Computed values

Formula  Space group  System  Method  Remark  Result
RuH₂(PF₃)(ads) → RuH₂(ads) + PF₃(ads) on mixed-terminated (Al/Ru) RuAl(110)  -  -  harmonic transition-state theory on rev-vdW-DF2  this method missed its lab check on barriers; the saddle has no imaginary mode on a rigid slab  log10 k_b (s⁻¹ per site, unit coverages) at 300 °C 10.8
HZO (HfZrO₄)  Pc, #7  substitutional W on the Hf site (WHf), polar orthorhombic phase, Hf and Zr in alternate (001) planes, charge -1, spin 3/2, about C1 symmetry, nucleus: Zr with 7 O at 2.05 to 2.29 Å, 3.42 Å from the atom with the most spin  HSE  -  Voronoi spin population of the atom 0.013 electrons; net s-electron spin within the atom's projector augmented-wave sphere 0.003 electrons; N_d↑ − N_d↓ in the atom's PAW sphere 0.010 electrons
silicon carbide (SiC)  F4̄3m, #216  Si-site W at the Si core of the 90° Lomer dislocation, Burgers vector 1/2⟨110⟩, line along ⟨110⟩, glide plane (001), core structure: 5/7 ring, one defect per 12.3 Å of line  r²SCAN  this method missed its lab check in Si; the crystal between the cell's cores is strongly sheared  E_b to the dislocation (E_b > 0 attractive), E_F − E_VBM = 0.34 eV 1.40 eV; E_b to the dislocation (E_b > 0 attractive), E_F − E_VBM = 1.66 eV 1.50 eV
a-Si₃N₄ with coverages of 4.3 nm⁻² for F and 4.3 nm⁻² for NH  -  etch step (*N)SiF3 + CHF3(g) → *N(CHF2) + SiF4(g) (CHF3 breaking the last Si-N back bond; once the site has reacted with 2 HF), surface Si with pre-reaction bonds to F of 1.57, 1.58 and 1.58 Å and to N of 1.67 Å, of which the 1.67 Å one breaks, lateral cell area 1.16 nm²  r2SCAN+rVV10  this method missed its lab check on barriers; its edge-sharing tetrahedra may be unusually reactive; one patch of a glass that a learned potential made; one site of one small amorphous model; the surface is metastable, as it has a lower form  activation energy from the adsorbed state 2.77 eV; transition-state energy minus the sum of the isolated reactant energies 2.34 eV; E_a,rev (from adsorbed products) 3.32 eV; overall activation barrier including desorption (largest uphill energy difference from any state to a later one) 2.77 eV
single Ti adatom at a type-A step edge (square microfacet) of Au(111)  -  -  RPBE  the same calculation in r2SCAN+rVV10 missed its lab check on barriers; a lower route may have been missed; the adatom is metastable, as it's lower once it enters or rearranges the surface; it may sink or react before it hops  activation energy for adatom hopping on the upper terrace 0.087 eV; energy barrier for an adatom at the upper step edge to hop down to the lower terrace 0.607 eV; ΔE_ES for the hopping mechanism, E_TS(descent) − E_TS(terrace) 0.520 eV
Au on Ti's site in amorphous Ti42Si8N50  -  mean over sites  r²SCAN  not checked against measurements; a learned potential made the glass; some hops don't start from their lowest state; other atoms move most in some hops; only 1 site gave a value; sites were chosen for an easy hop of the host's atom  vacancy-mechanism activation energy referenced to Ti self-diffusion, ΔE_m − E_b with E_b positive for attraction 0.77 eV
Mo(C₆H₆)(CO)₃_ads → Mo(C₆H₆)(CO)₂_ads + CO_ads on the Mo(110) slab (areal density of preadsorbed CO = 9.1 nm⁻²)  -  1.75 nm² surface supercell  r2SCAN+rVV10//rev-vdW-DF2  the same calculation in rev-vdW-DF2 missed its lab check on clean surfaces' barriers; the barrier may be too high, as the path starts above the reactants' lowest state; any barrier to entering the layer is left out  apparent activation energy relative to the gas-phase reactant -3.50 eV
a-In-Ga-O (cation ratio In:Ga = 3:1)  -  O atom (bonded to 3 In and 1 Ga at 2.10 to 2.21 Å) (the higher in coupling of 2 such), defect-free quenched configuration #8  LAK on r2SCAN geometries  such values missed their lab check; a learned potential made the glass  ¹⁷O quadrupolar coupling constant C_Q 1.77 MHz
β-gallium oxide  -  Si-Li pair (SiGa–LiGa), charge +1, spin 1, on the Ga site with 4 O at a mean 1.84 Å and the Ga site with 4 O at a mean 1.84 Å, about C1 symmetry, nucleus: Si with 4 O at 1.61 to 1.67 Å, part of the defect, 3.52 Å from the atom with the most spin  r2SCAN on HSE06 geometries  -  Voronoi spin population of the atom 0.000 electrons
MFM capacitor at 0 V (ferroelectric: Pca21 Hf₀.₅Zr₀.₅O₂ (111), both electrodes: Ir (111))  -  6 cation planes thick, ordered alloy, fcc Ir strained to fit the film, abrupt single-domain model, polarization counted from cubic fluorite, with 1/2 N added for each outermost cation at its top interface, polarized toward the top interface, at the interface that the polarization points toward  r2SCAN+rVV10  not checked against measurements  areal density of contacts between nitrogen in the film and iridium in the electrode 13.3 per nm²; minimum N(film)–Ir(electrode) interatomic distance d_min 1.92 Å; avg. contact length, film N to electrode Ir 2.04 Å; areal density of contacts between oxygen in the film and iridium in the electrode 6.6 per nm²; minimum O(film)–Ir(electrode) interatomic distance d_min 2.15 Å; avg. contact length, film O to electrode Ir 2.18 Å
transition state of the gas-phase protolysis Pt(CH3O)(MeCp)(CH3)2 + CH3OH → Pt(CH3O)2(MeCp)(CH3) + CH4  -  S = 0 pathway  ωB97X-D3(BJ)  -  interatomic distance R(Pt-C) of the cleaving bond 2.28 Å; order of the breaking platinum-carbon bond from Mayer analysis 0.53; interatomic distance R(H-O) of the cleaving bond 1.40 Å; order of the breaking hydrogen-oxygen bond from Mayer analysis 0.29; d(Pt–O) of the forming bond 2.13 Å; Mayer bond order between the bond-forming Pt and O atoms 0.41
β-ZrF₄ (100) surface  -  ligand transfer F* + SiCl4 → Cl* + SiFCl3, which hands Cl to a top Zr atom (originally bonded to 6 F; already with 1 Cl in place of as many F), surface unit cell of 1.54 nm²  transition-state theory on r2SCAN+rVV10  this method missed its lab check on barriers  log10 of the reaction rate per free site (s⁻¹) from the gas at 1 Torr and 150 °C -4.3; log10 of the reaction rate per free site (s⁻¹) from the gas at 1 Torr and 250 °C -3.5; log10 of the reaction rate per free site (s⁻¹) from the gas at 1 Torr and 350 °C -2.8; log10(k/s⁻¹) from the adsorbed state at 150 °C 1.2; log10(k/s⁻¹) from the adsorbed state at 250 °C 3.2; log10(k/s⁻¹) from the adsorbed state at 350 °C 4.5
bare Si(111)-(2×2) with adatoms and rest atoms  -  etch step CF4(g) → CF3 (on 1 Si) + F (on 1 Si), with the surface's Si-Si parted (CF4 breaking its C-F bond), surface unit cell of 1.54 nm²  r2SCAN+rVV10  -  fluorine-carbon distance in the transition-state geometry, for the bond that breaks 1.71 Å; ω_imag at the TS, lower bound on its absolute value 679 cm⁻¹
the reaction BH2OC(CF3)(CHC(CF3)(O))* → hfac* + BH2* on Ir(111)  -  hfac: hexafluoroacetylacetonate  rev-vdW-DF2  not checked against measurements; a bond is so stretched that an adsorbate may be little more than its pieces; a lower, chelated state may have been missed  ΔE_rxn (species adsorbed separately) 0.33 eV
ZrI₄(g) + 4/3 Si₃H₈(g) → ZrSi₂(s) + 2 SiI₂(g) + 16/3 H₂(g)  -  -  r2SCAN+rVV10//rev-vdW-DF2  this method missed its lab check, putting depositions too far uphill  reaction energy without zero-point or thermal corrections 3.16 eV; ΔG at 200 °C with each gas at 1 bar 0.24 eV; ΔG at 300 °C with each gas at 1 bar -0.30 eV; ΔG at 400 °C with each gas at 1 bar -0.85 eV
monoclinic HfO₂(001) bearing 7.6 bridging OH per nm² (hydroxylated)  -  reaction O-Zr(NMe2)3* + H2O → O-Zr(NMe2)2(OH)* + HNMe2 (co-reactant's ligand exchange; following O-H* + Zr(NMe2)4 → O-Zr(NMe2)3* + HNMe2; the grafted Zr is bonded to two O and one OH of the surface), 1.06 nm² surface cell  r2SCAN+rVV10  this method missed its lab check on barriers; a higher saddle may lie on the way; a lower path may exist; the barrier may be largely the molecule's release from another site; the path ends above the lowest product, and the step's own rise may be far lower  largest energy rise from any state to any later state along the reaction coordinate, including product desorption 1.09 eV
intermediate for breaking the Sn-O bond of Sn(OH)-OSnOH by HF with H₃O⁺ in water, with Sn(OH)-OSnOH as a cluster model of SnO  -  3 further explicit waters, etchant at 1 mol/L, its parts already together, a path on which the metal first binds the new group; at this point: with the bond whole and a new group other than water on the metal  B3LYP-D4/C-PCM  -  distance between the central Sn and the leaving O 2.215 Å; interatomic distance between Sn and F in the new bond 2.106 Å; bond angle between the newly attached and departing groups 85 degrees
ditantalum nitride (Ta₂N)  P3̄1m, #162  vanadium diffusion via vacancies, replacing tantalum, with a tantalum-site vacancy as its partner  r²SCAN  not checked against measurements; activation energies built on it missed their lab check  barrier to migration parallel to the (001) plane 3.55 eV; upper bound on the migration barrier for three-dimensional diffusion 3.89 eV; highest saddle-point energy for solute jumps, relative to the most stable solute–vacancy pair 2.84 eV
Sn diffusion along the coincidence interface of Cu(111) with Ta-terminated trigonal Ta2N(0001)  -  13:9 supercell match, relative rotation 13.9°, with the strain (-1.2% and -1.2%) applied to Ta₂N  RPBE  the same calculation in r2SCAN missed its lab check; an idealized interface  total activation energy for diffusion along [1̄01] 1.40 eV; total activation energy for diffusion along [12̄1] 1.40 eV; activation energy difference relative to bulk diffusion, along the easiest direction -0.05 eV; activation energy in the easiest direction minus the bulk value, plus the segregation energy -0.52 eV
the reaction Ir(cyclo[CCHCHCHCH])* → Ir* + cyclo[CCHCHCHCH]* on Si-terminated IrSi(011) (axes b < a < c) precovered with 15.3 Si per nm²  -  1.57 nm² cell  RPBE//rev-vdW-DF2  this method puts whole depositions too far uphill; an adsorbed state may be short-lived; the surface itself rearranges; the layer is metastable  ΔE_rxn (species adsorbed separately) -0.41 eV
Co(CO)₃(NO) on Si-terminated CoSi₂(111) with 2.7 preadsorbed N(CH₃)₂ per nm²  -  1.12 nm² surface supercell  RPBE//rev-vdW-DF2  the same calculation in rev-vdW-DF2 missed its lab check on clean surfaces  binding energy to the surface (negative if bound) 0.49 eV; adsorption energy relative to that on the clean surface (positive = destabilized) 0.28 eV
hydroxylated anatase TiO2(001), with 4.7 terminal OH per nm²  -  surface O atom (bonded to Ti, and to Ti of the adsorbate; 0.1 Å above the adsorbate-free surface's top heavy atom; one of 2 alike) beside the adsorbed product of the step O-H* + O-Ti(C5H5)(NMe2)2* → (O)2Ti(C5H5)(NMe2)* + HNMe2 (earlier: TiCp(NMe2)3 binds at O-H and loses NMe2 as HNMe2), coverage 0.78 per nm²  r2SCAN+rVV10  the real surface's full reconstruction is left out; the product may have lower forms  interatomic distance between bonded O and Ti atoms 1.76 Å; length of the O-Ti bond to the adsorbed species 1.85 Å
uncharged aqueous species [Te(C₄H₄O₆)(OH)₂]  -  seesaw, singlet, ligand bound by 1 alcohol O and 1 carboxyl O, protonated at alcohol O and carboxyl O; ligand, in any protonation state: L-tartrate  B3LYP-D4/C-PCM with no outer waters  -  Te–O bond length to the ligand's alcohol group 1.977 Å; distance from the Te center to the coordinated carboxyl oxygen 2.212 Å; shortest Te–O(hydroxide) distance 1.975 Å; d_max(Te–OH) 1.988 Å
α-cristobalite SiO2(101) with 4.9 single silanols per nm²  -  band of the bend of OH bonded to Si (mixed with the Si-O stretch of OH bonded to Si; motion of the slab's own bonds; 2 modes per cell) at the reacting site before the step O-H* + SiMe3(OEt) → O-SiMe2(OEt)* + CH4, 1.6 nm² cell  rev-vdW-DF2  not checked against measurements  I_IR per cell (E ⊥ surface) 16 km/mol